compound, symmetry, case, theory, m_Cd at the TS [μB], relaxation volume at the saddle point [Å^3], shortest Cd–Si separation in the transition-state geometry [Å], shortest Cd–Ti separation in the transition-state geometry [Å]
TiSi, Pnma, "Cd migration by the interstitial mechanism, axes b < c < a", DFT-r2SCAN, 0, 32.1, 2.48, 2.63